DFT results

* IrO2 in P42/mnm, Cu substituting for Ir, 1 in 16: MACE-MPA-0 (machine-learned potential) ΔE_sub 0.75 eV
* orthorhombic Cu3BaO4 in Cmmm, no. 65, cobalt substitutional on copper (site 2 of 2), site fraction 1/12: vdW-DF-cx (remark: doubtful: it includes the strain energy of another functional's geometry) ΔE_sub -0.28 eV
* orthorhombic AlHf3N in Cmcm, no. 63, magnesium substitutional on hafnium (15-fold site), site fraction 1/18: PET-OMat-S (machine-learned potential) ΔE_sub 1.55 eV
* In3AlSb4 in Cm, Ge substituting for Sb (site 6 of 8), 1 in 16: DFT-r2SCAN ΔE_sub 0.94 eV
* tetragonal Ga2CuSc in P4/mmm, no. 123, titanium substitutional on scandium, site fraction 1/8: DFT-r2SCAN ΔE_sub 0.18 eV
* monoclinic SnAu3P7 in P21/m, no. 11, aluminum substitutional on tin, site fraction 1/4: DFT-PBEsol ΔE_sub -0.90 eV
* InGaZnO4 in R3m, Pb substituting for In, 1 in 4: DFT-PBEsol ΔE_sub 2.28 eV
* monoclinic Ge3AsP2 in C2/m, no. 12, indium substitutional on germanium (next to 1 Ge and 3 P), site fraction 1/18: SCAN+rVV10 (remark: doubtful: it includes the strain energy of another functional's geometry) ΔE_sub 0.30 eV
* Cs2Te3 in Immm, Se substituting for Te (4-fold site), 1 in 21: DFT-HSE06 (remark: doubtful: the cells may differ in a second way, such as a distortion that only some of them made, so their differences needn't come from the stated change) ΔE_sub 0.28 eV
* monoclinic InLa2SrN in P2/m, no. 10, gallium substitutional on indium, site fraction 1/6: vdW-DF3-opt1 (remark: doubtful: it includes the strain energy of another functional's geometry) ΔE_sub 0.37 eV
* tetragonal ZnNi5P in P4/mmm, no. 123, carbon substitutional on phosphorus, site fraction 1/4: r2SCAN+SOC (remark: doubtful: it includes the strain energy of another functional's geometry) ΔE_sub 2.97 eV
* rhombohedral RhTe6Br3 in R-3c, no. 167, iodine substitutional on bromine, site fraction 1/12: PET-OMat-S+D3(BJ) (machine-learned potential) ΔE_sub 0.31 eV
* Na2PdS2 in Cmc21, Pb substituting for Na (7-fold site), 1 in 12: DFT (LDA) (remark: doubtful: it includes the strain energy of another functional's geometry) ΔE_sub 1.88 eV
* monoclinic Zr2HfCa3N6 in C2/m, no. 12, arsenic substitutional on nitrogen (next to 3 Ca, 2 Hf and 1 Zr), site fraction 1/18: PET-OMat-S (machine-learned potential) ΔE_sub 3.40 eV
* MgTaRuIr in F-43m, Li substituting for Mg, 1 in 8: DFT-r2SCAN (remark: doubtful) ΔE_sub 0.41 eV
* SnSiGe2 in Pmc21, Nb substituting for Sn (site 2 of 2), 1 in 8: MACE-MPA-0 (machine-learned potential) ΔE_sub 1.63 eV
* half-Heusler RhScTe, palladium substitutional on rhodium, site fraction 1/8: DFT-PBEsol ΔE_sub 0.89 eV
* monoclinic Hg2PCl2 in C2/m, no. 12, copper substitutional on mercury (next to 1 Cl and 1 P), site fraction 1/12: DFT-r2SCAN ΔE_sub 0.70 eV
* hexagonal YSi2 in P6/mmm, no. 191, magnesium substitutional on yttrium, site fraction 1/8: DFT-r2SCAN ΔE_sub 2.81 eV
* orthorhombic Mg2SiO4 in Cmc21, no. 36, ruthenium substitutional on silicon, site fraction 1/6: r2SCAN+D3(BJ)-ATM ΔE_sub 5.42 eV
* tetragonal GaTi2 in I4/mmm, no. 139, aluminum substitutional on gallium, site fraction 1/9: DFT-HSE06 ΔE_sub 0.27 eV
* tetragonal V2TaHfGe2 in P4mm, no. 99, scandium substitutional on hafnium, site fraction 1/4: r2SCAN+D3(BJ)-ATM ΔE_sub -0.10 eV
* orthorhombic ordered K0.6Na0.4I in Immm, no. 71, sulfur substitutional on iodine (next to 4 K and 2 Na), site fraction 1/15: DFT-PBEsol ΔE_sub 2.78 eV
* tetragonal Al4Ga3As7 in I-4m2, no. 119, indium substitutional on gallium (site 1 of 2), site fraction 1/6: DFT-PBEsol ΔE_sub 0.35 eV
* AgSbO3 in C2/m, Bi substituting for Sb, 1 in 6: DFT-PBEsol ΔE_sub 2.12 eV
* LiNbO3-type ZnSnO3 in R3c, Re substituting for Sn, 1 in 8: DFT-PBEsol ΔE_sub 1.95 eV
* MgRu6As4 in P-6m2, Au substituting for Ru (4-fold site), 1 in 18: vdW-DF-cx (remark: doubtful: it includes the strain energy of another functional's geometry) ΔE_sub 0.56 eV
* monoclinic V4SiSb2 in C2/c, no. 15, germanium substitutional on silicon, site fraction 1/4: PET-MAD-S 1.6 (machine-learned potential) ΔE_sub 1.12 eV
* perovskite ZnGeO3 in Pnma, no. 62, sulfur substitutional on oxygen (4-fold site), site fraction 1/24: DFT-HSE06 ΔE_sub 3.87 eV
* tetragonal CoTa2 in I4/mcm, no. 140, sodium substitutional on tantalum, site fraction 1/16: DFT-PBEsol ΔE_sub 3.85 eV
* AgAl5 in P4/mmm, Cd substituting for Al (site 1 of 3), 1 in 20: r2SCAN-L (remark: doubtful: it includes the strain energy of another functional's geometry) ΔE_sub 0.85 eV
* cubic In7Pd3 in Im-3m, no. 229, antimony substitutional on palladium, site fraction 1/12: DFT-PBEsol (remark: doubtful) ΔE_sub 2.50 eV